{"formula": "α-quartz SiO2(0001) with a bare, siloxane-reconstructed surface", "case": "etch step (*O)SiF3 + Cl2(g) → *OCl + SiClF3(g) (Cl2 breaking the last Si-O back bond; once the site has reacted with 3 HF), 1.44 nm² cell", "xc": "HSE06-D3(BJ)//r2SCAN+rVV10", "remark": "one edge is a state of the slab's back", "lowest unoccupied energy level of the slab relative to vacuum after the reaction step and removal of any gaseous product [eV]": -3.01}
{"formula": "Ge(111), with one H on each top Ge atom", "case": "etch step (*Ge)SiF3 + HF(g) → *GeH + SiF4(g) (HF breaking the last Si-Ge back bond), 1.25 nm² cell", "xc": "HSE06-D3(BJ)//r2SCAN+rVV10", "remark": "its k-points omit Γ, so the gap may be too wide", "lowest unoccupied energy level of the slab relative to vacuum after the reaction step and removal of any gaseous product [eV]": -3.05}